crystal; symmetry; functional; inversion energy by r2SCAN (negative if inverted) [eV]
lithium diselenide; No. 194; r2SCAN with spin-orbit coupling; 0.40
NiGe3P4; No. 121; r2SCAN with spin-orbit coupling; 0.19
AgLiSe; No. 129; r2SCAN with spin-orbit coupling; 1.03
thallium bismuth selenide; No. 227; r2SCAN with spin-orbit coupling; -0.51
Cd4Hg4PoTe7; No. 216; r2SCAN with spin-orbit coupling; -0.24
Bi4Po2S; No. 166; r2SCAN with spin-orbit coupling; -1.56
SnSe; P63/mmc; r2SCAN with spin-orbit coupling; -1.09
PbPtO2; Imma; r2SCAN with spin-orbit coupling; 0.08
diindium tritelluride; No. 164; r2SCAN with spin-orbit coupling; 0.39
MgIn2As2Se2S2; P-3m1; r2SCAN with spin-orbit coupling; 0.12
scandium(III) telluride; No. 12; r2SCAN with spin-orbit coupling; 0.04
half-Heusler PbAuY; -; r2SCAN with spin-orbit coupling; -0.43
AuTlO2; No. 74; r2SCAN with spin-orbit coupling; 0.83
AlCd4LiAs4; No. 111; r2SCAN with spin-orbit coupling; -0.61
SrGeSF; No. 166; r2SCAN with spin-orbit coupling; 0.01
Be2RuFe2Si3; No. 123; r2SCAN with spin-orbit coupling; 0.01
chalcopyrite ZnGeSb2; I-42d; r2SCAN with spin-orbit coupling; 0.05
PtBaSe3; No. 194; r2SCAN with spin-orbit coupling; 0.56
dicalcium plumbide; No. 62; r2SCAN with spin-orbit coupling; 0.49
GeSiSe2; P21/m; r2SCAN with spin-orbit coupling; 0.24
Ru3Ge4Sb3; No. 229; r2SCAN with spin-orbit coupling; 0.06
mercuric selenide; No. 164; r2SCAN with spin-orbit coupling; -0.25
PbSr2; No. 189; r2SCAN with spin-orbit coupling; -0.33
strontium hafnium selenide; No. 194; r2SCAN with spin-orbit coupling; 0.08
SnHgAs2; No. 122; r2SCAN with spin-orbit coupling; -1.01